Computed values

amorphous Ga-Zn oxide (Ga:Zn = 1:2), O atom (bonded to 2 Ga and 2 Zn; 3.79 Å from the defect) at an O vacancy holding one H (charge +1; as H on metal; the missing O was bonded to 4 Zn; nearest metals Zn at 1.7 Å, Zn at 2.0 Å, Zn at 2.2 Å, Zn at 2.7 Å and Zn at 3.2 Å) by r²SCAN (remark: not checked against measurements; a learned potential made the glass; without the cell's charged background, about 0.2 eV higher per unit of positive charge; with the core hole its sign may differ) => initial-state ΔBE(O 1s) vs. the O mean in the defect-free film 0.10 eV, initial-state chemical shift of the O 1s XPS binding energy from the same atom's defect-free value 0.01 eV